Within ωB97X-D3(BJ), gaseous Bi(SH)2 (name: bis(sulfanyl)bismuth) is found to have a distance between the central Bi atom and a coordinating S atom of 2.482 Å and a θ(S–Bi–S) of 95 degrees.

Within ωB97X-D3(BJ), gaseous Bi(SH)⁺ (doublet, cation of: (sulfanyl)bismuth) is found to have a d(Bi–S) of 2.364 Å.